Calculations on a (100)-oriented Y2NiRu surface (No. 123) (terminated by 2 Y over NiRu and, on the other side, terminated by NiRu over 2 Y) with r2SCAN yield a mean E_surf of 2.05 J m⁻² and an isotropic part of the mean tensile surface stress of 0.1 N/m.